Crystal & Symmetry & System & Functional & Remark & Result \\
\hline
decomposition of adsorbed AlH(CH3)2 to adsorbed AlH(CH3) and CH3 over Al/Sc-terminated Al3Sc(111) with 10.3 preadsorbed scandium atoms per square nanometer & - & in-plane cell area 1.16 nm² & harmonic transition-state theory on r2SCAN+rVV10//rev-vdW-DF2 & the same calculation in rev-vdW-DF2 missed its lab check on clean surfaces' barriers; may include the slab's own magnetism; an adsorbed state may be short-lived; the program warned about an electronic state; further bonds break past the saddle & log10 of the site-normalized backward rate constant in s⁻¹ at unit coverages, 300 °C 9.0 \\
W_Ni at the Σ11 (113)[1-10] symmetric tilt grain boundary in CaF2-type NiSi2 & - & solute on the Ni site 1.9 Å away from the interface plane, boundary area of 0.72 nm² per solute atom & r2SCAN & not checked against measurements & energy of the segregated solute minus that of the solute on a substitutional site in bulk NiSi2 0.22 eV \\
Zr_Pt defect 2.3 Å below the Pt(111) surface & - & - & rev-vdW-DF2 & this method missed its lab check on pure metals & E_f(Zr_Pt) with respect to solid Zr and Pt -4.86 eV; E_seg (vs. equivalent site 4.6 Å deep, negative when this site is preferred) -0.47 eV \\
the intermediate in the aqueous cleavage of the Si-Br bond of Si(SiH3)3-Br (a cluster model of silicon after a halogen's etch) by acid hydrolysis with H3O⁺ & - & 1 further explicit water, etchant at 1 mol/L, associative path; at this point: adduct & ωB97M-V/SMD//B3LYP-D4 & - & WBI(Si–Br_leaving) 0.40; IAO atomic charge at the Si centre 0.25 e; intrinsic atomic orbital (IAO) charge of the departing bromine -0.51 e; Wiberg index of the Si–O bond just formed 0.33 \\
Hf monomer at a close-packed step on Rh(100) & - & - & r2SCAN+rVV10 & this method missed its lab check on metal adatoms; the program warned about an electronic state; the slab's magnetism may be an artefact & step-foot adsorption energy, E_ads = E(slab+atom) − E(slab) − E(atom) -9.136 eV \\
Sb_n (n = 4) on bare rutile-phase TiO2(110) & - & unreacted with the surface & HSE06+D3(BJ)//r2SCAN+rVV10 & the same calculation in r2SCAN+rVV10 missed its lab check; depends on the slab's thickness & total energy difference, heaped or upright configuration minus flat-lying configuration -0.13 eV \\
co-substituted antipolar Pbca-HfO2 with Y at a cation fraction of 3.12% and H at an anion fraction of 1.56% & - & fully relaxed, single Hf31YO63H SQS & r2SCAN & not checked against measurements & calculated band gap (counting any defect levels) 4.78 eV \\
clean Ir(111) surface & - & N atom (bonded to O and Co) of intact adsorbed Co(CO)3(NO), at a coverage of 0.98/nm² & PBEsol ΔSCF on r2SCAN+rVV10 geometries & its lab check passed, but had no case like this; at best metastable, as a reacted form is lower & binding energy of the N 1s photoemission line (zero at the Fermi level, calibrated using one measured line) 400.50 eV \\
otherwise H-covered 3C-SiC(001)-2×1 & - & reaction SiF4(g) → SiF3* + F* (dissociative adsorption) at the two atoms of one dimer (bare Si and bare Si), A = 1.52 nm² per surface cell & rev-vdW-DF2//r2SCAN+rVV10 & not checked against measurements & E_ads before reaction (negative = bound) -0.24 eV; energy of reaction, from isolated reactants to product -2.55 eV \\
Al(CH3)Cl adsorbed on Al/Rh-terminated RhAl(110) precovered with 5.9 Al(CH3) per nm² & - & 1.01 nm² cell & rev-vdW-DF2 & this method missed its lab check on clean surfaces & E_f (vs. Al(s), CH4(g), HCl(g), H2(g)) -1.86 eV; adsorption energy penalty vs. the clean surface (positive = weaker binding) 0.30 eV \\
substitutional Sc at the Ni site 4.3 Å below the Al-terminated NiAl(100) surface & - & - & r2SCAN+rVV10 on rescaled rev-vdW-DF2 geometries & the same calculation in rev-vdW-DF2 missed its lab check on pure metals; the clean slab may be magnetic & formation energy of substitutional Sc on the Ni site, referenced to solid Sc and ferromagnetic solid Ni 2.42 eV \\
bare Mo(110) & - & N atom (bonded to 2 C and Mo) of intact adsorbed Mo(NMe2)4, coverage 0.89 per nm² & r2SCAN ΔSCF on r2SCAN+rVV10 geometries & its lab check passed, but had no case like this; partly dissociated, with a bond stretched by over 18% & binding energy of the N 1s photoemission line (zero at the Fermi level, calibrated using one measured line) 397.92 eV \\
HfZrO4 (HZO) & Pc, no. 7 & C substituting for O, O position, neighbour shell 2 Hf + 2 Zr averaging 2.19 Å, spin moment 0 μB at q = +2, 1 μB at q = +1, metastable at q = +1 & r2SCAN & it has rearranged away from the named sites; one charge is never the lowest (negative U); such energies were too low in their lab check & optical ionization energy (vertical) for electron detrapping from charge +1 1.91 eV \\
amorphous indium gallium zinc oxide with an atomic ratio of In:Ga:Zn = 1:1:4 & - & Zn atom (neighbours O at 1.94, 2.00, 2.09 and 2.20 Å; H at 1.81 Å; nearest metal Zn at 2.82 Å; 1.81 Å from the defect) at interstitial H (charge -1; as H on metal; nearest metals Zn at 1.8 Å, Ga at 1.8 Å, Zn at 2.2 Å, Zn at 2.5 Å and Zn at 2.7 Å) & HSE06 ΔSCF on r2SCAN geometries & not checked against measurements; a learned potential made the glass; usually not the lowest form at this charge; without the cell's charged background, about 0.2 eV higher per unit of positive charge & Zn 2p core-level binding energy shift relative to the Zn average in the defect-free film 0.07 eV \\
amorphous In-Ga oxide (In:Ga = 2:1) & - & Ga atom (bonded to 6 O at 1.90 to 2.21 Å), defect-free, quenched sample 6 & LAK on r2SCAN geometries & such values missed their lab check; a learned potential made the glass & nuclear quadrupole coupling constant C_Q of ⁷¹Ga 16.7 MHz \\
HfO2:La (Pca2₁, 6.25% cation-site substitution, 1.56% of O sites vacant for charge balance) & - & film orientation (111), biaxial strain -2%, one Hf30La2O63 SQS, switching path: uniform, polar ↔ spacer layer swap & HSE06 on r2SCAN+rVV10 geometries & not checked against measurements & ferroelectric switching barrier 55.8 meV per formula unit \\
zinc-blende gallium arsenide & - & C substituting for As neighboring a missing As atom, N↑ − N↓ equivalent to 0 μB at q = 0 and 1 μB at q = -1, higher-lying local minimum at q = 0 & r2SCAN & one charge is never the lowest (negative U); such barriers missed their lab check, and real ones can be far lower & classical electron capture barrier at charge 0 from the configuration coordinate diagram 0.06 eV; Marcus barrier for electron capture in charge state 0 0.05 eV \\
Ta in place of one Ni atom 1.7 Å below the ferromagnetic Ni(100) surface & - & - & rev-vdW-DF2 & - & h_Ta above the clean-surface top atomic plane -1.57 angstrom; Ta displacement from the ideal lattice site 0.12 angstrom; shortest Ta–Ni distance 2.48 angstrom; net Bader charge of Ta 1.23 e; change in the slab's magnetic moment -4.5 μ_B; largest host-lattice atomic displacement u_max 0.15 angstrom \\
the aqueous oxidation of the Si-Si bond of SiH2(OH)-SiH3 (a cluster model of silicon) by H2O2 with HCl & - & 3 further explicit waters, etchant at 1 mol/L, its parts already together, multistep oxidation & r2SCAN-D4/SMD//B3LYP-D4 & this method missed its lab check & free energy of the pre-reaction complex with respect to the isolated reactants at 25 °C 14.0 kJ/mol; Gibbs free energy difference ΔG at 25 °C of transition state 1 (Si-O formation accompanied by H transfer) with respect to the sum of the isolated reactants 36.8 kJ/mol; relative Gibbs energy of intermediate 1 (adduct, 25 °C, separated reactants = 0) 40.0 kJ/mol; free energy of intermediate 2 (an adduct) with respect to the isolated reactants at 25 °C 40.2 kJ/mol; Gibbs energy of the third transition state relative to the separated reactants (2 Si-O bonds form, Si-Si breaks, O-O breaks and H transfer, 25 °C) 49.8 kJ/mol; ΔG of the product complex vs. separated reactants (25 °C) -523.5 kJ/mol \\
amorphous In-Ga-Zn oxide (In:Ga:Zn = 1:3:6) & - & O atom (bonded to 1 Ga and 2 Zn; 2.94 Å from the defect) at interstitial H (charge +1; as a hydroxyl; nearest metals Zn at 2.5 Å, Zn at 2.5 Å, Zn at 2.6 Å, Ga at 3.1 Å and In at 3.6 Å) & LAK on r2SCAN geometries & such values missed their lab check; a learned potential made the glass; includes a lasting rearrangement of the glass & ¹⁷O quadrupole coupling constant (C_Q) 4.27 MHz \\
diffusion of the pair of substitutional Ge and a vacancy on Al sites in bulk CsCl-type IrAl & - & - & r2SCAN & not checked against measurements & Em 2.62 eV \\
H-covered Ge(111) & - & reaction GaCH3(g) + H* → GaH(CH3)* (insertion in a surface bond) at a surface Ge atom, A = 1.25 nm² per surface cell & r2SCAN+rVV10 & - & zero-point vibrational contribution to the activation energy out of the adsorbed precursor state -0.03 eV; difference in zero-point energy between the transition state and the separated reactants 0.00 eV; zero-point energy correction to the adsorption energy before reaction 0.03 eV; ZPE contribution to the overall reaction energy, from the separated reactants to the product 0.07 eV \\
(0001)-oriented wurtzite-phase ZnO, surface-hydroxylated to 5.6 bridging OH groups/nm² & - & surface O atom (bonded to H and Zn, and to In of the adsorbate; donating an H bond to O; 0.6 Å above the adsorbate-free surface's top heavy atom) beside the adsorbed product of the step O-H* + InMe2(dmp) → O-InMe(dmp)* + CH4 (dmp = 3-dimethylaminopropyl), at a coverage of 0.92/nm² & r2SCAN ΔSCF on r2SCAN+rVV10 geometries & its lab check passed, but had no case like this; the slab has an unscreened polarization field; the product may have lower forms & screening component of the substrate-referenced oxygen 1s binding-energy shift 0.96 eV \\
third transition state in the aqueous cleavage of the Si-As bond of SiF3-AsH2 (a cluster model of arsenic-doped silicon) by HF & - & 3 further explicit waters, etchant at 1 mol/L, associative path; at this point: Si-As breaks and H transfer & B3LYP-D4/C-PCM & - & d(Si–As) for the bond to the leaving group 2.488 angstrom; imaginary frequency (absolute value) 757 cm-1 \\